Compound	Space group	System	Functional	Work function φ [eV]
(010) SnSiGe2 surface	Imm2, #44	13.6 Å film, hydrogen-capped	DFT (LDA)	4.32
Ba2MgAu6Al	-	(11-20) film, about 10 Å thick (on the ordered crystal's own axes), with Ag for the outermost Au	DFT (PBEsol)	3.83
(100) Zn2BaAsSb surface	P4/nmm, #129	4.8 Å film	r²SCAN+SOC	3.89
PtRh	-	(10-11) slab, about 9 Å thick ({533} on the underlying cubic axes)	DFT (LDA)	5.73
(110) Au3Ca2Sr surface	P4/mmm, #123	7.7 Å film	hybrid DFT (HSE06)	2.68
(10-11) Mo4W8V surface	R-3m, #166	7.6 Å film	GAM	4.09
(100) Cu4MnS5 surface	I-4, #82	4.0 Å film	BEEF-vdW	5.67
(100) YMg5Ca2 surface	I4/mmm, #139	5.3 Å film	r²SCAN+D3(BJ)-ATM	3.24